Simulation summary

rVV10 gives LaOs2 (space group P63/mmc, No. 194) a magnetic moment of 0.0 μB/atom.

AM05 predicts that covellite CuS has a magnetic moment of 0.0 μB/atom.

LAK predicts that spinel HgCr2Se4 has a magnetic moment of 0.9 μB/atom. Experiment gives HgCr2Se4 (Fd-3m) a saturation moment per atom of 0.771 μB (spinel, 4 K).

LDA predicts that marcasite FeTe2 (space group Pnnm) has a magnetic moment of 0.0 μB/atom.

optB88-vdW predicts that MoI2 (space group Cmce, No. 64) has a magnetic moment of 0.0 μB/atom.

HSE06 gives KEuGeS4 (space group P21) a magnetic moment of 0.9 μB/atom.

optB88-vdW predicts that NbCo3 (space group P63mc, No. 186) has a magnetic moment of 0.5 μB/atom. Experiment gives NbCo3 (C15, Fd-3m) a saturation moment per atom of 0.128 μB.

HSEsol predicts that Sr2(VO)3(SeO3)5 (space group Pnma) (remark: in its own antiferromagnetic order) has a magnetic moment of 0.0 μB/atom.

revPBE+D3 predicts that Mn15Si26 (space group I-42d, No. 122) has a magnetic moment of 0.0 μB/atom.

PBE+D3 predicts that Heusler Rh2MnGe (remark: in its own antiferromagnetic order) has a magnetic moment of 0.0 μB/atom. In experiments on it, the saturation moment per atom is 1.07 μB (L21, spontaneous magnetisation at 4.2 or 5 K).

RPBE predicts that rock-salt UN has a magnetic moment of 0.7 μB/atom.

AM05 predicts that Sc5Sn3 (space group P63/mcm) has a magnetic moment of 0.0 μB/atom.